First-principles data

r²SCAN + dilute-defect thermodynamics predicts that PdSi in No. 62 (0.2 at.% excess Pd) (remark: this method missed its lab check on diffusion in compounds) has an effective activation energy for diffusion via Pd vacancies along the b axis at 300 °C (formation + migration) of 3.19 eV, an effective activation energy for diffusion via Si vacancies along the b axis at 300 °C (formation + migration) of 0.92 eV, a Q_eff ∥ b (300 °C, Pd antisite-vacancy pair, formation + migration) of 0.88 eV, a sum of effective formation and migration energies for Pd interstitial diffusion along b at 300 °C of 2.64 eV and a sum of effective formation and migration energies for Si interstitial diffusion along b at 300 °C of 4.12 eV.